Ba3In2O6 in #139, -2.4% biaxial strain in the (100) plane, other dimensions held
functional: PBEsol
remark: doubtful
shortest Ba–neighbor distance in the first coordination shell: 2.505 Å